DFT results

SrSe₄ (space group C2/c)
functional: PBEsol
me*: 0.25 m0

ZrSi₃S₈ (space group P-3m1)
functional: r2SCAN+D3(BJ)
mean atomic volume: 19.3 Å³ per atom